DFT results

Task: estimate the r2SCAN+rVV10 result for orthorhombic MgSeO3 (Pnma).
Answer: density ρ 4.48 g/cm³, decomposition energy ΔEd (compound minus competing phases) 17 meV atom⁻¹ and atomisation energy per atom 4.43 eV per atom

Q: What does r²SCAN give for cubic Pd12Y4P (Im-3m)?
A: The modulus of rigidity is 39 GPa and the elastic modulus is 106 GPa.